- Rh2LaP2 (space group No. 139): r2SCAN meta-GGA average volume per atom 17.0 Å3/atom
- Al4AgTi5 (space group No. 123): r2SCAN meta-GGA total magnetic moment per atom 0.00 μB/atom
- AcKRb2F8 (space group No. 119): r2SCAN meta-GGA N(EF) with SOC 0.31 per eV per atom
- Pt3Sr2Si5 (space group No. 72): r2SCAN meta-GGA CIELAB lightness L* 74, a* (CIELAB colour) 3, CIE b* 5, CIE 1976 a,b chroma 6
- MgLaON (space group No. 26): r2SCAN meta-GGA energy offset between the first and second valence bands 0.01 eV
- Ru2LaGeC (space group No. 63): r2SCAN meta-GGA plasma frequency ωp 3.29 eV, rms band velocity at the Fermi level 3.71 ×10⁵ m/s, product of resistivity and mean free path 18.1 ×10⁻¹⁶ Ω m², smallest principal plasma frequency 2.54 eV, ħω_p (max) 4.00 eV, resistivity–mean free path product along the best axis 12.3 ×10⁻¹⁶ Ω m²
- CaAu8Al2 (space group C2/m): r2SCAN meta-GGA average net Bader charge per Ca atom 1.47 e, average net Bader charge per Au atom -0.66 e, average net Bader charge per Al atom 1.89 e
- Ga3Ir4TiLa2 (space group No. 115): r2SCAN meta-GGA nearest-neighbour bond length d(Ir–Ga) 2.49 Å, nearest-neighbour bond length d(Ti–Ir) 2.57 Å, nearest-neighbour bond length d(La–Ga) 3.22 Å